HSE06 on r2SCAN geometries gives an O atom (bonded to 2 In and 1 Zn; 3.91 Å from the defect) at interstitial H (charge -1; as a hydroxyl; nearest metals Zn at 2.4 Å, Ga at 2.7 Å, In at 2.8 Å, In at 2.9 Å and Zn at 3.3 Å) in a-InGaZnO₄ (remark: such values missed their lab check; a learned potential made the glass; metals trap two of the electrons, and in HSE06 such forms are almost never as stable as charge +1; includes a lasting rearrangement of the glass) a ¹⁷O quadrupole coupling constant (C_Q) of 5.46 MHz.